First-principles data

Crystal; Space group; Theory; Average electron effective mass [m₀]
lithium ruthenium oxide Li5RuO5; C2/m; r2SCAN meta-GGA; 3.40
Cm2(CN2)NCl; Cmmm; r2SCAN meta-GGA; 1.20